Simulation summary

[r2SCAN+U+rVV10] Cs3TlMn2I8 (P-3m1, #164): number of 5p electrons per cesium atom in filled states = 6.0, normalized first moment of the occupied Cs 5p projected density of states about the VBM = -7.76 eV, number of 6s electrons per thallium atom in filled states = 1.9, normalized first moment of the occupied Tl 6s projected density of states about the VBM = -3.84 eV, number of 6p electrons per thallium atom in filled states = 1.1, number of 3d electrons per manganese atom in filled states = 5.3
[r2SCAN+rVV10] Gd2I5 (P21/m): number of 5d electrons per gadolinium atom in filled states = 2.0, number of 4f electrons per gadolinium atom in filled states = 7.0, normalized first moment of the occupied Gd 4f projected density of states about the VBM = -6.53 eV, number of 5p electrons per iodine atom in filled states = 5.2, normalized first moment of the occupied I 5p projected density of states about the VBM = -3.76 eV